First-principles data

When yttrium on a lattice site (Y_{Si}) in diamond cubic silicon (charge 0, spin 1/2, about C1 symmetry, nucleus: Si with 3 Si at 2.32 to 2.35 Å and 1 Y at 2.80 Å, part of the defect and with the most spin) is calculated with PBEsol on HSE06 geometries (remark: sensitive to the k-mesh; rough, as it's sensitive to the k-mesh; the isotropic part lacks core polarization), the ²⁹Si isotropic hf coupling (A_xx + A_yy + A_zz)/3 is -135 MHz and the anisotropic HF interaction constant b for ²⁹Si (defined by A∥ = a + 2b) is -17.9 MHz.